[DFT (LDA)] C16H12O2 in P21: hole effective mass mh* harmonically averaged over directions = 3.931 m0
[mTASK] Sn2ZrPbO6 in #99, under 7.5 GPa pressure (remark: doubtful): hole effective mass mh* harmonically averaged over directions = 0.744 m0
[PBEsol+D3] carbon diselenide (CSe2) in #136 (remark: doubtful): hole effective mass mh* harmonically averaged over directions = 0.935 m0
[r2SCAN+D3(BJ)] C14H4S12 in #2, +3% strain along the [010] axis, no transverse cell relaxation (remark: doubtful: the cells may differ in a second way, such as a distortion that only some of them made, so their differences needn't come from the stated change): hole effective mass mh* harmonically averaged over directions = 1.367 m0, E(ε) − E(0) = 1.360 meV/atom, longitudinal stress in uniaxial tension (+) or compression (−) = 0.625 GPa
[DFT-r2SCAN] MgHg2S2Se in #36: hole effective mass mh* harmonically averaged over directions = 0.352 m0
[rVV10] C9H5N in #2 (remark: doubtful): hole effective mass mh* harmonically averaged over directions = 2.944 m0
[DFT-r2SCAN] Ba3SrGe2O8 in #38, applied [100]–[010] shear of +4.5%: hole effective mass mh* harmonically averaged over directions = 1.921 m0, E(ε) − E(0) = 5.194 meV/atom, tangential stress = 2.561 GPa
[rVV10] C8H18As2O4 in C2/m, at 2 GPa (remark: doubtful): hole effective mass mh* harmonically averaged over directions = 3.039 m0
[AM05] Cd3MnTe4 in #160: hole effective mass mh* harmonically averaged over directions = 0.234 m0, highest spin moment of any atom = 4.486 μ_B
[SOGGA] La2YScO6 in #187: hole effective mass mh* harmonically averaged over directions = 1.519 m0
[DFT-PBEsol] SiO2 in P212121: hole effective mass mh* harmonically averaged over directions = 1.789 m0
[DFT-r2SCAN] rubidium fluoride (RbF) in #160 (remark: doubtful): hole effective mass mh* harmonically averaged over directions = 3.678 m0
[DFT-r2SCAN] BaSrAgSb in #216: hole effective mass mh* harmonically averaged over directions = 0.193 m0, median energy of optical excitations = 1.128 eV
[MS2] Ga3Se2S in P3m1, +1.5% biaxial strain in the (0001) plane: hole effective mass mh* harmonically averaged over directions = 0.406 m0
[DFT-PBEsol] Na2NiO2 in #71, under biaxial strain of -0.5% in the (100) plane: hole effective mass mh* harmonically averaged over directions = 3.484 m0, E(ε) − E(0) = 0.411 meV/atom, mean in-plane stress (negative in compression) = -0.853 GPa
[DFT-r2SCAN] chalcopyrite ZnSiP2 in I-42d, -2.4% biaxial strain in the (110) plane: hole effective mass mh* harmonically averaged over directions = 0.290 m0, E(ε) − E(0) = 14.32 meV/atom, mean in-plane stress (negative in compression) = -5.160 GPa [observed: unstrained ZnSiP2 (I-42d): hole mass = 0.4 m_e (300 K, Hall effect)]
[GLLB-SC] Pb3CdSeTe3 in Cm, +3% biaxial strain in the (001) plane, other dimensions held (remark: doubtful): hole effective mass mh* harmonically averaged over directions = 0.421 m0
[DFT-r2SCAN] Ca2LaNbO6 in C2/m: hole effective mass mh* harmonically averaged over directions = 2.320 m0
[r2SCAN+rVV10] Sn3Br4I2 in P-3m1, -2% biaxial strain in the (0001) plane: hole effective mass mh* harmonically averaged over directions = 1.257 m0, E(ε) − E(0) = 2.858 meV/atom, mean in-plane stress (negative in compression) = -0.627 GPa
[DFT-PBEsol] willemite-II Si3N4 in I-43d, +0.5% biaxial strain in the (001) plane (remark: doubtful): hole effective mass mh* harmonically averaged over directions = 1.320 m0
[DFT-PBEsol] InAl2Ga2Sb5 in #8, Cm-type ordering: hole effective mass mh* harmonically averaged over directions = 0.081 m0, relative energy vs. Imm2 ordering = -0.542 meV/atom
[AK13] MgZn5S4Se2 in #156: hole effective mass mh* harmonically averaged over directions = 0.609 m0
[LMBJ] CaAl2Te4 in #97, +3% biaxial strain in (110), no Poisson relaxation: hole effective mass mh* harmonically averaged over directions = 0.601 m0
[DFT-r2SCAN] Bi2Ge2O7 in #227, -1.2% [001] uniaxial strain: hole effective mass mh* harmonically averaged over directions = 2.437 m0, E(ε) − E(0) = 1.425 meV/atom, longitudinal stress in uniaxial tension (+) or compression (−) = -2.887 GPa
[DFT (LDA)] K2PdF3Cl in #38 (remark: doubtful): hole effective mass mh* harmonically averaged over directions = 1.342 m0
[DFT-r2SCAN] CaCd2SSe2 in #44: hole effective mass mh* harmonically averaged over directions = 1.292 m0, Hill-averaged shear modulus GH = 9.90 GPa, E_Hill = 27.76 GPa, polycrystalline Poisson's ratio ν (Hill average) = 0.403, longitudinal sound speed in the polycrystalline material = 3.778 km s⁻¹
[BEEF-vdW] Ga2TeSe in P3m1: hole effective mass mh* harmonically averaged over directions = 0.339 m0, Hill-averaged shear modulus GH = 11.36 GPa, E_Hill = 27.36 GPa, elastic stiffness coefficient c11 = 68.16 GPa, elastic stiffness coefficient c12 = 14.81 GPa
[DFT-r2SCAN] HgZn6Te7 in #160: hole effective mass mh* harmonically averaged over directions = 0.282 m0
[rVV10] C3H12InN in #160, under 3 GPa pressure (remark: doubtful): hole effective mass mh* harmonically averaged over directions = 1.202 m0
[rev-vdW-DF2] PbF4 in C2/c (remark: doubtful): hole effective mass mh* harmonically averaged over directions = 1.063 m0
[DFT-r2SCAN] CsGaTe2 in #40: hole effective mass mh* harmonically averaged over directions = 0.924 m0
[DFT-PBEsol] barium orthovanadate (Ba3V2O8) in #12 (remark: doubtful: two programs disagree under PBEsol): hole effective mass mh* harmonically averaged over directions = 2.186 m0